Simulation summary

| Compound | System | Functional | Remark | Result |
|---|---|---|---|---|
| Co native oxide surface model: wurtzite CoO(0001), 5.7 OH/nm², all bridging | reaction [C4H10O3P]* + Ru(tmm)(CO)3 → [C4H10O3P]Ru(tmm)(CO)2* + CO (Ru(tmm)(CO)3 = tricarbonyl(trimethylenemethane)ruthenium) at a full inhibitor layer of butylphosphonic acid (bound by BuPO3H2 → PC4H10O3* + H*; 2.8 per nm²), 1.40 nm² supercell | HSE06-D3(BJ)//r2SCAN+rVV10 | not checked against measurements; an unconfirmed saddle | transition-state energy (relative to the separated reactants) 1.28 eV; activation barrier (from the adsorbed state) 1.91 eV |
| bare W(110) slab | reaction [C8H18O3P]* + MoCl5 → Cl* + [C8H18O3P]MoCl4* at a full inhibitor layer of octylphosphonic acid (bound by OctPO3H2 → PC8H18O3* + ½ H2; 5.4 per nm²), less one molecule per cell,, 1.48 nm² supercell | rev-vdW-DF2//r2SCAN+rVV10 | not checked against measurements; from a constrained structure, not a true saddle; the reference layer relaxed to a lower form | transition-state energy (relative to the separated reactants) -1.28 eV |
| bare Cu(111) slab | reaction HfCp(NMe2)3 → Hf(C5H5)(NMe2)2* + NMe2* (HfCp(NMe2)3 = (cyclopentadienyl)tris(dimethylamido)hafnium) at a full inhibitor layer of thiophene (bound by thiophene → C4H3S* + ½ H2; 4.7 per nm²), less one molecule per cell,, 1.48 nm² supercell | r2SCAN+rVV10 | not checked against measurements; a surface atom is drawn up, over an unknown barrier; an unconfirmed saddle; the inhibitors move aside, over an unknown barrier | transition-state energy (relative to the separated reactants) 1.36 eV; activation barrier (from the adsorbed state) 2.21 eV; shift of the transition-state energy by the inhibitor (inhibited less uninhibited surface, each at its best site) 2.14 eV |
| hydroxylated (0001) surface of hexagonal La2O3 with 10.0 OH groups per nm² | reaction [C6H6N]* + HfCl4 → Cl* + [C6H6N]HfCl3 at a full inhibitor layer of aniline (bound by aniline + OH* → C6H6N* + H2O; 3.3 per nm²), less one molecule per cell,, 1.20 nm² supercell | HSE06-D3(BJ)//r2SCAN+rVV10 | not checked against measurements; from a constrained structure, not a true saddle; the constraint may raise the top; the products lie above the transition state; the slab has a lower form; the surface has many forms, and lower ones may exist | transition-state energy (relative to the separated reactants) -1.45 eV |
| pristine (100) surface of TiN | reaction Mo(CO)6 → Mo(CO)5* + CO* at a full inhibitor layer of hexanethiol (bound by HexSH → C6H13S* + ½ H2; 5.6 per nm²), 1.78 nm² supercell | rev-vdW-DF2//r2SCAN+rVV10 | not checked against measurements; from a constrained structure, not a true saddle; its electronic state is in doubt | transition-state energy (relative to the separated reactants) 8.57 eV; activation barrier (from the adsorbed state) 8.81 eV; shift of the transition-state energy by the inhibitor (inhibited less uninhibited surface, each at its best site) 9.14 eV |
| hydroxylated wurtzite ZnO(0001) (5.6 bridging OH/nm²) | reaction O-H* + Ru(EtCp)2 → O-Ru(EtCp)* + EtCpH (Ru(EtCp)2 = bis(ethylcyclopentadienyl)ruthenium) at a full inhibitor layer of aniline (bound by aniline + OH* → C6H6N* + H2O; 4.9 per nm²), 1.44 nm² supercell | r2SCAN+rVV10 | not checked against measurements; from a constrained structure, not a true saddle; the polar slab has an unscreened field | transition-state energy (relative to the separated reactants) 9.12 eV; activation barrier (from the adsorbed state) 9.90 eV; shift of the transition-state energy by the inhibitor (inhibited less uninhibited surface, each at its best site) 8.37 eV |
| hydroxylated monoclinic ZrO2(-111), with 4.5 bridging OH per nm² | reaction Ru(acac)2(CO)2 → Ru(acac)2(CO)* + CO (Ru(acac)2(CO)2 = bis(acetylacetonato)dicarbonylruthenium), 1.33 nm² cell | optB88-vdW//r2SCAN+rVV10 | r2SCAN+rVV10 missed its lab check on barriers | transition-state energy (relative to the separated reactants) 0.55 eV |
| amorphous SiO2 after drying, with exposed, strained Si and a free OH coverage of 1.4 per nm² | reaction O-H* + Hf(NMe2)4 → O-Hf(NMe2)3* + HNMe2 (Hf(NMe2)4 = tetrakis(dimethylamido)hafnium) at a full inhibitor layer of aniline (bound by aniline → C6H6N* + H*; 1.4 per nm²), 1.45 nm² supercell | optB88-vdW//r2SCAN+rVV10 | not checked against measurements; from a constrained structure, not a true saddle; one patch of a glass that a learned potential made; the slab has a lower form | transition-state energy (relative to the separated reactants) -1.36 eV; activation barrier (from the adsorbed state) 0.73 eV |
| a-HfO2 with a surface OH coverage of 6.7 per nm² | reaction O-H* + HfCl4 → O-HfCl3* + HCl at a full inhibitor layer of dichlorodimethylsilane (bound by SiMe2Cl2 + H* → SiC2H6Cl* + HCl; 3.3 per nm²), 1.19 nm² supercell | HSE06-D3(BJ)//r2SCAN+rVV10 | not checked against measurements; one patch of a glass that a learned potential made | transition-state energy (relative to the separated reactants) 1.22 eV; activation barrier (from the adsorbed state) 2.10 eV; shift of the transition-state energy by the inhibitor (inhibited less uninhibited surface, each at its best site) 2.99 eV; reaction energy (from the separated reactants to the adsorbed products) -0.12 eV; reaction energy (from the separated reactants to the separated products) 0.17 eV |
| native-oxide model for ruthenium consisting of a disordered RuO2 layer on Ru(0001) with 3.8 OH per square nanometre | reaction Mo(NMe2)4 → C8H23MoN4* + H* (by C-H scission; Mo(NMe2)4 = tetrakis(dimethylamido)molybdenum), 1.57 nm² supercell | rev-vdW-DF2//r2SCAN+rVV10 | r2SCAN+rVV10 missed its lab check on barriers; its electronic state is in doubt; one patch of a glass that a learned potential made | transition-state energy (relative to the separated reactants) -2.22 eV |
| a-Al2O3 with a surface OH coverage of 7.2 per nm² | reaction O-H* + MoO2(acac)2 → O-MoO2(acac)* + Hacac (MoO2(acac)2 = bis(acetylacetonato)dioxomolybdenum) at a full inhibitor layer of (dimethylamino)trimethylsilane (bound by SiMe3(NMe2) + H* → SiC3H9* + C2H7N; 2.7 per nm²), less one molecule per cell,, 1.11 nm² supercell | ωB97M-V//r2SCAN+rVV10 | not checked against measurements; one patch of a glass that a learned potential made; the slab has a lower form | transition-state energy (relative to the separated reactants) -0.66 eV; reaction energy (from the separated reactants to the adsorbed products) -1.56 eV; reaction energy (from the separated reactants to the separated products) -0.72 eV |
| bare Ru(0001) | reaction AlH3(NMe3) → AlH2(NMe3)* + H* (AlH3(NMe3) = trihydrido(trimethylamine)aluminium) at a full inhibitor layer of (dimethylamino)trimethylsilane (bound by SiMe3(NMe2) → SiC5H14N* + ½ H2; 1.9 per nm²), less one molecule per cell,, 1.57 nm² cell | rev-vdW-DF2//r2SCAN+rVV10 | not checked against measurements; an unconfirmed saddle | transition-state energy (relative to the separated reactants) -3.59 eV; shift of the transition-state energy by the inhibitor (inhibited less uninhibited surface, each at its best site) 0.39 eV |